Calculated properties

Crystal, Symmetry, Method, Density of states effective mass for electrons [m_e], N_C (300 K) [cm⁻³], Spacing of the two lowest CBs [eV], Hole effective mass [m_e], Effective hole mass for density of states calculations [m_e], Valence-band effective DOS at 300 K [cm⁻³], lab value
KTaF6, P42/mcm, DFT (r2SCAN), 38, 5.8e+21, 0.00, 13, 12, 9.8e+20, -
GaC5NH5I3, P-1, r2SCAN+rVV10, 9.8, 7.7e+20, 0.03, 7.7, 10, 8.2e+20, -
GaS (gallium(II) sulfide), R3m, r2SCAN+rVV10, 1.4, 4.2e+19, 0.59, 0.53, 1.1, 3e+19, -
14H-silicon carbide, -, DFT (r2SCAN), 1.2, 3.1e+19, 0.09, 1.5, 2.3, 9e+19, SiC (phase not stated): hole mass = 1 m_e (mean value)